Calculated properties

crystal, symmetry, system, theory, result
tetragonal HfZrAg (110), #123, 9.0 Å film, r2SCAN, N(E) within ~0.2 eV of EF 1.226 states/eV per atom
triclinic ordered ZnSnP0.5As1.5, #1, -, PBEsol, unit-cell edge length a 5.786 angstrom; length of lattice vector b 5.800 angstrom; unit cell dimension c 7.101 angstrom; density 5.319 g/cm³; average nearest-neighbor distance 2.438 angstrom; average distance d_avg from P to the 4 nearest atoms 2.448 angstrom